compound & case & method & remark & result \\
\hline
clean (110)-oriented RuAl surface & surface Ru atom (bonded to 6 Al and 4 Ru, and to C of the adsorbate; 0.1 Å above the adsorbate-free surface's top heavy atom; Ru-Al 2.54 to 2.64 Å, Ru-Ru 2.92 to 3.11 Å, Ru-adsorbate C 2.29 Å) beside reacted W(CO)6 (split into C4O4W (on Al and Ru) and 2 × CO (on Ru)), θ = 1.00 nm⁻² & PBEsol ΔSCF on r2SCAN+rVV10 geometries & its lab check passed, but had no case like this; its calibration, in a metal, may not carry over; other products may be lower & core-level Ru 3d5/2 binding energy (from the Fermi level, calibrated to one measured line) 278.61 eV \\
(2×2)-O/Ru(0001) (0.25 ML, hcp hollow) & surface Ru atom (bonded to O and 9 Ru, and to Cl of the adsorbate; 1.1 Å below the adsorbate-free surface's top heavy atom; one of 2 alike) beside intact adsorbed TaCl5, θ = 0.99 nm⁻² & r2SCAN ΔSCF on r2SCAN+rVV10 geometries & its lab check passed, but had no case like this & core-level Ru 3d5/2 binding energy (from the Fermi level, calibrated to one measured line) 280.13 eV; core-level Ru 3d5/2 binding-energy shift (relative to the substrate's own line) 0.14 eV; initial-state part of the Ru 3d5/2 shift (relative to the substrate's own line) 0.20 eV; final-state (screening) part of the Ru 3d5/2 shift (relative to the substrate's own line) -0.06 eV \\